## pristine Ru(0001), surface Ru atom (bonded to 9 Ru, and to O of the adsorbate; 0.1 Å above the adsorbate-free surface's top heavy atom; one of 2 alike) beside intact adsorbed 2,2,6,6-tetramethyl-3,5-heptanedione (enol), coverage 0.63 per nm²
r²SCAN+rVV10 results
shortest Ru–Ru bond length: 2.61 Å
maximum Ru–Ru bond length: 2.75 Å
Ru–O bond length to the adsorbate: 2.31 Å

## hafnium zirconate (Pc), complex of carbon replacing oxygen and silicon replacing hafnium, polar orthorhombic phase, Hf and Zr in alternate (001) planes, charge +1, spin 1/2, on the O site with 2 Hf and 1 Zr at a mean 2.11 Å, about C1 symmetry, nucleus: O with 1 C at 1.44 Å, 1 Hf at 2.13 Å and 2 Zr at 2.26 to 2.87 Å, 1.44 Å from the atom with the most spin
HSE06 results
oxygen-17 hyperfine interaction tensor eigenvalue closest to zero: 5.24 MHz
¹⁷O HFC principal value A<sub>ii</sub> (second largest in magnitude): 7.67 MHz
oxygen-17 hyperfine interaction tensor eigenvalue farthest from zero: -33.3 MHz
core-polarisation term of the isotropic ¹⁷O HFCC: 9.44 MHz

## amorphous Ga-Zn oxide (Ga:Zn = 5:1), O atom (bonded to 4 Ga at 1.89 to 2.04 Å), defect-free, quenched sample 8
r²SCAN with semicore states results
remark: such values missed their lab check; a learned potential made the glass
¹⁷O NMR quadrupolar coupling parameter C_Q: 1.65 MHz

## non-crystalline In-Zn oxide of metal composition In:Zn = 1:2, O atom (bonded to 1 In and 3 Zn; 2.95 Å from the defect) at an O vacancy holding two H (charge 0; as two H on metals; the missing O was bonded to 2 In and 1 Zn; nearest metals Zn at 1.8 Å, In at 1.9 Å, In at 2.4 Å, In at 3.1 Å and Zn at 3.6 Å)
LAK on r²SCAN geometries results
remark: such values missed their lab check; a learned potential made the glass
¹⁷O NMR quadrupolar coupling parameter C_Q: 2.66 MHz

## InGaZnO<sub>4</sub> in a low-density amorphous state at 4.75 g/cm³, O atom (neighbours Ga at 1.90 Å (which has 4 O), In at 2.13 Å (5 O), In at 2.23 Å (6 O), In at 2.43 Å (6 O)), defect-free, quenched sample 8, rearranged to a lower form, 1 eV broadening, energy scale calibrated to ZnO's measured peak
r²SCAN with a full core hole results
remark: such values missed their lab check; a learned potential made the glass
O K-edge absorption onset at a cross section of 0.25 Mb: 531.95 eV
centre of gravity of the oxygen K-edge X-ray absorption spectrum over 528–548 eV: 538.51 eV
energy of the 1st of 4 peaks in the oxygen K-edge X-ray absorption spectrum: 533.5 eV
E<sub>peak</sub> (O K-edge XAS, 2nd of 4 peaks): 534.6 eV
photon energy at the 3rd of 4 O K-edge absorption maxima: 539.9 eV
O K-edge NEXAFS peak position (4th of 4): 546.4 eV

## bare Co(0001), ordered monolayer of the phosphonic acid C10H6F17O3P (R-PO(OH)2 → RPO3* + H2, R = 1H,1H,2H,2H-perfluorodecyl), 2.72 molecules per nm², 1 per cell
optB88-vdW on rev-vdW-DF2 geometries results
remark: not checked against measurements; uncertain by about 0.2 μB
ΔM<sub>spin</sub> of the FM slab upon adsorption: 0.0 μB per molecule

## polar Pca2₁ Hf<sub>0.25</sub>Zr<sub>0.75</sub>O<sub>2</sub> containing La on 12.5% of cation sites together with compensating O-site vacancies on 3.12% of O sites, stress-free, one quasi-random Zr21Hf7La4O62 cell
LDA results
remark: not checked against measurements; the polar phase is strongly distorted
bulk modulus (Voigt–Reuss–Hill average): 213 GPa
Hill average of the shear modulus, μ<sub>H</sub>: 85 GPa

## bare Ir(111), band of the rock of CH3 bonded to C (mixed with the twist of CH2 bonded to C and Ir; twist of CH2 bonded to C and Zn; the highest in wavenumber of 3 such; 2 modes per cell) at the reacting site before the step ZnEt* → Zn* + Et* (earlier: ZnEt2 dissociates at its bond to Et), 1.0 nm² cell
rev-vdW-DF2 results
remark: not checked against measurements
surface-normal component of the infrared intensity per cell: 0.0 km/mol